{"compound": "(110) LiAg₂Cd surface", "space_group": "Fm-3m, #225", "system": "7.0 Å thick", "method": "revPBE+D3(BJ)", "remark": "doubtful: it includes the strain energy of another functional's geometry", "surface energy [J/m2]": 1.3}
{"compound": "(100) In₂AlNSb₂ surface", "space_group": "I-4m2, #119", "system": "8.2 Å thick", "method": "PET-OMAD-S (machine-learned potential)", "surface energy [J/m2]": 0.4}
{"compound": "(100) MnVO₄ surface", "space_group": "Cmmm, #65", "system": "6.4 Å thick", "method": "DFT-PBE", "surface energy [J/m2]": 0.4}
{"compound": "(100) Ni₂InSb surface", "space_group": "Pmn2₁, #31", "system": "7.6 Å thick", "method": "PET-OMat-S (machine-learned potential)", "surface energy [J/m2]": 1.0}
{"compound": "(10-10) RhPt surface", "space_group": "R-3m, #166", "system": "3.9 Å thick", "method": "DFT-PBEsol", "surface energy [J/m2]": 2.4}
{"compound": "(110) ordered Sc₀.₅Al₀.₅N surface", "space_group": "P4/mmm, #123", "system": "15.0 Å thick", "method": "DFT-PBEsol", "surface energy [J/m2]": 1.1}
{"compound": "(010) KLaAl₈ surface", "space_group": "C2/m, #12", "system": "8.9 Å thick", "method": "PET-OMat-S (machine-learned potential)", "surface energy [J/m2]": 0.7}
{"compound": "(10-11) ε-tantalum nitride surface", "space_group": "P-62m, #189", "system": "7.3 Å thick", "method": "SevenNet-0 (machine-learned potential)", "surface energy [J/m2]": 1.5}
{"compound": "(001) θ-alumina surface", "space_group": "C2/m, #12", "system": "22.0 Å thick", "method": "PET-OMAD-S (machine-learned potential)", "surface energy [J/m2]": 1.7, "lab value": "Al2O3 (phase not stated): mean surface energy = 0.9 J/m²"}
{"compound": "B20 NiSi", "space_group": "P213", "system": "(001) surface, 8.9 Å film", "method": "WC", "remark": "doubtful: it includes the strain energy of another functional's geometry", "surface energy [J/m2]": 1.2}
{"compound": "(11-20) MoGeC₂ surface", "space_group": "P3m1, #156", "system": "4.8 Å thick", "method": "DFT-PBEsol", "surface energy [J/m2]": 1.8}
{"compound": "CaZn2Sb2", "space_group": "P-3m1", "system": "(11-20) surface, 6.6 Å film", "method": "DFT-r2SCAN", "remark": "doubtful: it includes the strain energy of another functional's geometry", "surface energy [J/m2]": 0.6}
{"compound": "(001) Rb₂CaH₄ surface", "space_group": "I4/mmm, #139", "system": "14.6 Å thick", "method": "WC", "remark": "doubtful: it includes the strain energy of another functional's geometry", "surface energy [J/m2]": 0.1}
{"compound": "(100) ZrBrCl surface", "space_group": "P4/nmm, #129", "system": "4.6 Å thick", "method": "PET-MAD-S 1.6 (machine-learned potential)", "surface energy [J/m2]": -0.2}
{"compound": "(100) ferroelectric orthorhombic hafnium oxide surface", "system": "5.2 Å thick", "method": "RPBE", "remark": "doubtful: it includes the strain energy of another functional's geometry", "surface energy [J/m2]": 0.9}
{"compound": "BSb (boron antimonide)", "space_group": "F-43m, #216", "system": "(110) slab, 5.6 Å thick", "method": "r2SCAN+rVV10", "remark": "doubtful: it includes the strain energy of another functional's geometry", "surface energy [J/m2]": 1.5}
{"compound": "(110) rock-salt lithium chloride surface", "space_group": "Fm-3m, #225", "system": "3.6 Å thick", "method": "SevenNet-0+D3(BJ) (machine-learned potential)", "surface energy [J/m2]": 0.4}
{"compound": "(11-20) AlBAs₂ surface", "space_group": "R3m, #160", "system": "9.2 Å thick", "method": "DFT-PBE", "surface energy [J/m2]": 0.5}
{"compound": "zinc-blende InSb", "space_group": "F-43m", "system": "(110) surface, 9.4 Å film", "method": "PET-OMAD-S (machine-learned potential)", "surface energy [J/m2]": 0.4}
{"compound": "(100) NbWSi₄ surface", "space_group": "C2/m, #12", "system": "16.1 Å thick", "method": "rSCAN", "remark": "doubtful: it includes the strain energy of another functional's geometry", "surface energy [J/m2]": 2.1}
{"compound": "(001) rock-salt scandium nitride surface", "system": "4.5 Å thick", "method": "PET-MAD-S 1.6 (machine-learned potential)", "surface energy [J/m2]": 1.4}
{"compound": "Zn5SSe2Te2", "space_group": "R3m", "system": "(11-20) surface, 4.1 Å film", "method": "AM05", "remark": "doubtful: it includes the strain energy of another functional's geometry", "surface energy [J/m2]": 0.3}
{"compound": "(110) CrRu₂Si surface", "space_group": "Fm-3m, #225", "system": "8.3 Å thick", "method": "DFT-PBE", "remark": "not the ground state; doubtful: it includes the strain energy of another functional's geometry", "surface energy [J/m2]": 2.4}
{"compound": "(010) ordered Ga₁.₅Al₀.₅S₃ surface", "space_group": "Cm, #8", "system": "5.5 Å thick", "method": "PET-OMat-S+D3(BJ) (machine-learned potential)", "remark": "doubtful: the cells may differ in a second way, such as a distortion that only some of them made, so their differences needn't come from the stated change", "surface energy [J/m2]": 0.4}
{"compound": "(111) antifluorite lithium sulfide surface", "space_group": "Fm-3m, #225", "system": "6.6 Å thick", "method": "PET-MAD-S 1.6+D3(BJ) (machine-learned potential)", "surface energy [J/m2]": 0.6}
{"compound": "FeSb₂ (iron diantimonide)", "space_group": "Pnnm, #58", "system": "(010) slab, 12.9 Å thick", "method": "DFT-r2SCAN", "remark": "doubtful", "surface energy [J/m2]": 1.1}
{"compound": "(110) antifluorite magnesium silicide surface", "system": "4.5 Å thick", "method": "DFT-PBE", "surface energy [J/m2]": 0.7}
{"compound": "(11-20) MgZn₂O₃ surface", "space_group": "P3m1, #156", "system": "4.9 Å thick", "method": "PBE+D3(BJ)", "remark": "doubtful: it includes the strain energy of another functional's geometry", "surface energy [J/m2]": 1.3}
{"compound": "(11-20) ordered Cd₀.₅Zn₀.₅Se surface", "space_group": "R3m, #160", "system": "4.1 Å thick", "method": "DFT-PBEsol", "surface energy [J/m2]": 0.3}
{"compound": "(11-20) Li₂TaNbO₆ surface", "space_group": "R-3, #148", "system": "7.7 Å thick", "method": "DFT-PBE", "remark": "doubtful: it includes the strain energy of another functional's geometry", "surface energy [J/m2]": 1.1}
{"compound": "(110) WGeSi surface", "space_group": "I4mm, #107", "system": "6.9 Å thick", "method": "DFT-PBEsol", "surface energy [J/m2]": 2.2}
{"compound": "(111) Mg₃Sc surface", "space_group": "Pm-3m, #221", "system": "5.2 Å thick", "method": "DFT-PBE", "surface energy [J/m2]": 0.9}